Calculations on Ir3OsRh2 (Cmmm) with DFT-r2SCAN yield a bulk modulus B0 of 352 GPa.
Calculations on GaH3Na (P2_1/c) with DFT-r2SCAN yield a ΔHf of -0.18 eV per atom.